Simulation summary

Crystal & Space group & System & Theory & Remark & Electron affinity χ [eV] \\
\hline
AgYS2 & C2/m & (001) slab, slab thickness = 12.2 Å & TASK & - & 3.54 \\
ThOI2 & R3m & two-dimensional (2D) nanosheet, 4L & rVV10 & doubtful & 4.38 \\
BaGaAl & P4/nmm & (100) surface, 4.4 Å film & N12-SX & - & 2.19 \\
BaSr3Sb2O & I4mm & (100) surface, 9.9 Å film & r²SCAN & - & 1.99 \\
Ga2Cs2As2O & - & thin (110)-oriented layer, approximately 8 Å thick, indexed in the unit cell of the ordered structure & HISS & - & 1.36 \\
Zn2HgSe2Te & P3m1 & (11-20) slab, slab thickness = 4.2 Å & HSE & - & 3.38 \\
Sn2NiF6 & P-3 & (10-10) surface, 5.1 Å film & r²SCAN & - & 4.51 \\
InSiS3 & C2/m & two-dimensional (2D) nanosheet, layer number N = 1 & rev-vdW-DF2 & - & 4.71 \\
OsK2O2Cl4 & I4/mmm & (101) slab, slab thickness = 10.8 Å & HSE & - & 3.81 \\
ScY3C2Se2 & P3m1 & (11-20) slab, slab thickness = 7.3 Å & LDA & - & 3.06 \\
In6PSb5 & C2/m & (110) slab, slab thickness = 7.9 Å & SG4 & - & 3.87 \\
Ga2Mg2S2Se3 & - & two-dimensional (2D) nanosheet & r²SCAN+D3(BJ) & - & 3.81 \\